DFT results

V3Te2 (I4/mmm)
functional: r²SCAN+rVV10
per cent change in a-axis length for a unit-cell volume change of 1 per cent: 0.20
% change in c per 1% change in cell volume: 0.59

M'-type YTaO₄
functional: r²SCAN
per cent change in a-axis length for a unit-cell volume change of 1 per cent: 0.22
per cent change in b-axis length for a unit-cell volume change of 1 per cent: 0.56
% change in c per 1% change in cell volume: 0.21